compound, symmetry, functional, result
Mn2 Na1 O6 Pr1, "Imm2, no. 44", DFT-r2SCAN, maximal altermagnetic spin-splitting energy 0.21 eV; average altermagnetic spin splitting 0.030 eV; energy gain of the most stable altermagnetic configuration over the lowest non-altermagnetic one 5.1 meV per magnetic atom
rhodochrosite (MnCO3), "R-3c, no. 167", r²SCAN+U, maximal altermagnetic spin-splitting energy 0.07 eV; average altermagnetic spin splitting 0.014 eV; energy gain of the most stable altermagnetic configuration over the lowest non-altermagnetic one 3.5 meV per magnetic atom
F5 Ga1 Ni2 O1, "Pmn21, no. 31", r²SCAN+U, maximal altermagnetic spin-splitting energy 0.01 eV; average altermagnetic spin splitting 0.000 eV; energy gain of the most stable altermagnetic configuration over the lowest non-altermagnetic one 0.0 meV per magnetic atom
CoF4, Fdd2, r²SCAN+U, maximal altermagnetic spin-splitting energy 0.39 eV; average altermagnetic spin splitting 0.057 eV; energy gain of the most stable altermagnetic configuration over the lowest non-altermagnetic one 3.1 meV per magnetic atom
Fe3 S4 V1, "P63mc, no. 186", r²SCAN+rVV10, maximal altermagnetic spin-splitting energy 0.22 eV; energy gain of the most stable altermagnetic configuration over the lowest non-altermagnetic one 56.7 meV per magnetic atom
Fe2S3, Cmc21, DFT-r2SCAN, maximal altermagnetic spin-splitting energy 0.18 eV; average altermagnetic spin splitting 0.034 eV; energy gain of the most stable altermagnetic configuration over the lowest non-altermagnetic one 9.4 meV per magnetic atom
F2 Fe1 Ga1 O2, "I41md, no. 109", r²SCAN+U, maximal altermagnetic spin-splitting energy 0.40 eV; average altermagnetic spin splitting 0.093 eV; energy gain of the most stable altermagnetic configuration over the lowest non-altermagnetic one 81.1 meV per magnetic atom
LiFeScSe3, P6322, r²SCAN+rVV10, maximal altermagnetic spin-splitting energy 0.51 eV; average altermagnetic spin splitting 0.085 eV; energy gain of the most stable altermagnetic configuration over the lowest non-altermagnetic one 20.5 meV per magnetic atom